Calculated properties

compound  case  functional  remark  ⁶⁷Zn C_Q [MHz]
low-density amorphous InGaZnO$_4$ (5.24 g/cm³)  Zn atom (bonded to 4 O; 3.08 Å from the defect) at interstitial H (charge +1; as a hydroxyl; nearest metals Ga at 2.4 Å, Ga at 2.5 Å, Zn at 2.9 Å, Zn at 3.1 Å and Ga at 3.2 Å)  LAK on r2SCAN geometries  such values missed their lab check; a learned potential made the glass  17.6